Calculated properties

reaction Cu(hfac)2* + H* → Cu(hfac)* + Hhfac* on Al-terminated θ-CuAl2(001) precovered with 10.9 H per nm², 1.83 nm² cell, Hhfac: hexafluoroacetylacetone (enol), hfac: hexafluoroacetylacetonate by RPBE//rev-vdW-DF2 (remark: the surface itself rearranges; the layer rearranges into a higher form than its reference, and a lower one may exist; it may split as it lands; only an estimate, as no saddle converged) → E_act vs. separately adsorbed reactants 0.90 eV